According to anisotropic Eliashberg theory in r2SCAN, rhombohedral Al2La2Zn15 (R-3m, rhombohedral) has a superconducting temperature by anisotropic Eliashberg theory in r2SCAN, with any correction for spin-orbit coupling of 0.0 K.